Computed values

monoclinic HfO2 (space group P21/c), Sn on Hf's site next to interstitial H, net spin 0 μB at charge +1 and 1 μB at charge 0 by hybrid DFT (HSE06) (remark: one charge is never the lowest (negative U)) → generalised configuration coordinate offset ΔQ between the +1 and 0 charge states 2.06 amu^½ Å, maximum ionic displacement between the +1 and 0 charge states 0.17 angstrom
diamond cubic elemental silicon (space group Fd-3m), substitutional tellurium neighboring substitutional tellurium, spin magnetic moments of 1 and 0 μB in charge states +1 and 0, respectively by HISS (remark: depends on the cell's size) → generalised configuration coordinate offset ΔQ between the +1 and 0 charge states 0.93 amu^½ Å, maximum ionic displacement between the +1 and 0 charge states 0.06 angstrom
3C-SiC (space group F-43m), Co on Si's site, net spin 0 μB at charge +1 and 1 μB at charge 0 by HISS → generalised configuration coordinate offset ΔQ between the +1 and 0 charge states 0.77 amu^½ Å, maximum ionic displacement between the +1 and 0 charge states 0.06 angstrom
hafnium zirconate (HfZrO4) (space group Pc), oxygen vacancy neighboring a silicon-on-hafnium substitution, at an O site coordinated by 2 Hf and 2 Zr (mean distance 2.19 Å), magnetic moment 1 μB in charge state +1 and 0 μB in charge state 0, metastable configuration in charge state 0 by hybrid DFT (HSE06) (remark: one charge is never the lowest (negative U)) → generalised configuration coordinate offset ΔQ between the +1 and 0 charge states 2.29 amu^½ Å, maximum ionic displacement between the +1 and 0 charge states 0.11 angstrom